DFT results

We ran rev-vdW-DF2 on CH2OH* on CO-precovered Ir(111), 7.8 CO nm⁻² (1.03 nm² cell) (remark: the layer rearranges into a higher form than its reference, and a lower one may exist) and found that its shortest bond from adsorbate C to surface Ir is 2.10 Å, its shortest bond from adsorbate O to surface Ir is 2.25 Å, its longest C-H bond length within the adsorbate is 1.10 Å, its C-O bond length within the adsorbate is 1.48 Å and its O-H bond length within the adsorbate is 0.98 Å.